clean TiN(100) slab, surface Ti atom (bonded to 5 N, and to Si of the adsorbate; level with the adsorbate-free surface's top heavy atom) beside intact adsorbed SiH3, surface coverage 0.86 nm⁻² by PBEsol ΔSCF on r²SCAN+rVV10 geometries (remark: its lab check passed, but had no case like this) → core-level Ti 2p3/2 binding-energy shift (relative to the substrate's own line) 0.04 eV
TiO2(101) (anatase, clean surface), surface Ti atom (bonded to 5 O, and to Cl of the adsorbate; 0.6 Å below the adsorbate-free surface's top heavy atom) beside reacted SiHCl3 (split into Cl2HSi (on O and Ti) and Cl (on Ti)), surface coverage 0.86 nm⁻² by r²SCAN ΔSCF on r²SCAN+rVV10 geometries (remark: its lab check passed, but had no case like this; other products may be lower; less sure for a transition metal in a compound) → core-level Ti 2p3/2 binding-energy shift (relative to the substrate's own line) 0.19 eV, initial-state part of the Ti 2p3/2 shift (relative to the substrate's own line) 0.19 eV, final-state (screening) part of the Ti 2p3/2 shift (relative to the substrate's own line) 0.00 eV